DFT results

Task: estimate the HSE result for YMg2La (space group Fm-3m).
Answer: electronic DOS in a window of about ±0.2 eV centered on the Fermi energy 0.777 states/eV per atom and ⟨vF⟩ 4.351 10⁵ m/s

Q: What does SOGGA give for orthorhombic PdSn (uniaxial [010] strain of +0.8%)?
A: The electronic DOS in a window of about ±0.2 eV centered on the Fermi energy is 0.250 states/eV per atom.

Task: estimate the r²SCAN result for Ti3SnN (space group Cmcm).
Answer: electronic DOS in a window of about ±0.2 eV centered on the Fermi energy 0.591 states/eV per atom, shear modulus (VRH average) 69.24 GPa, modulus of elasticity (Hill average) 179.6 GPa, Poisson's ratio from the Hill-averaged bulk and shear moduli 0.297, polycrystalline longitudinal sound velocity 6.250 km s⁻¹ and shear sound speed (polycrystalline) 3.359 km s⁻¹

Q: What does v2-sregTM give for tetragonal C1 Ca1 Ru1 (space group P4/nmm) (pressurized to 1.5 GPa)?
A: The electronic DOS in a window of about ±0.2 eV centered on the Fermi energy is 0.458 states/eV per atom.

Q: What does rVV10 give for TaSe2 (space group Fmm2) (-1% biaxial strain in the (010) plane)?
A: The electronic DOS in a window of about ±0.2 eV centered on the Fermi energy is 0.842 states/eV per atom, the ⟨vF⟩ is 2.522 10⁵ m/s, the elastic strain energy is 2.808 meV/atom and the mean in-plane stress σ∥ (positive = tensile) is -1.989 GPa.

Q: What does OFR2 give for orthorhombic Co3 Cu2 Pt1 (space group Amm2)?
A: The electronic DOS in a window of about ±0.2 eV centered on the Fermi energy is 0.881 states/eV per atom, the spin polarization P close to the Fermi level is -66.58 % and the highest spin moment of any atom is 1.837 Bohr magnetons.

Q: What does r2SCAN+rVV10 give for Pt2NiRu3 (space group R3m) (on the lattice of Pt2NiAl3)?
A: The electronic DOS in a window of about ±0.2 eV centered on the Fermi energy is 1.120 states/eV per atom.

Task: estimate the r²SCAN result for tetragonal Al1 Mo2 Rh1 (space group P4/mmm) (fixed Mo₂RhCo cell).
Answer: electronic DOS in a window of about ±0.2 eV centered on the Fermi energy 0.529 states/eV per atom, ⟨vF⟩ 3.254 10⁵ m/s, shear modulus (VRH average) 121.2 GPa, modulus of elasticity (Hill average) 323.2 GPa, second-order elastic constant C11 599.9 GPa and second-order elastic constant C12 127.2 GPa